A neutral Sb interstitial in Sb2SeTe2 (P-1) (30-atom cell, from the pure elements) was studied in BLYP+D3(BJ) (remark: doubtful: it includes the strain energy of another functional's geometry), where its energy of formation equals 2.0 eV.
Within HSE06 hybrid DFT, the (100) surface of CuAuSn (I4/mmm) (6.1 Å film) (remark: doubtful: the k-mesh, or the interpolation on it, may be too coarse) is found to have a WF of 4.5 eV.
Within mBEEF, the (11-20) surface plane of AlN2Sc (P3m1) (5.0-Å-thick slab) is found to have an E_vac − E_CBM of 2.4 eV.
Within LC-ωPBE, Cr_Cu in CuH2O6Se2 (P21/c) (on 1 of 4 sublattice sites) (remark: not the ground state; doubtful) is found to have a computed maximum gap around the Fermi energy of 4.897 eV.
Within HSE06 hybrid DFT, the (100) surface of PbSbO2I (Cmcm) (8.6 Å film) is found to have an avg. NN distance r_NN of 2.381 Å, a film thickness t from the outermost nuclear positions of 8.790 Å and a minimum distance between any two atoms of 1.960 Å.
Cl substituting for O in AgNCO (P21/m) (1 in 8) was studied in rVV10 (remark: doubtful: the cell isn't fully relaxed), where its total spin moment m_s of the cell equals 0.832 μB and its highest spin moment of any atom equals 0.160 μB.
Cu15Ni4Rh (P4/mmm) was studied in r2SCAN meta-GGA, where its unit-cell parameter a equals 3.564 Å and its unit cell dimension c equals 17.85 Å.
A (110)-oriented film of AuGaZr (≈13 Å thick, Ga → In substitution at the outermost Ga sites) was studied in r2SCAN meta-GGA, where its WF equals 4.2 eV.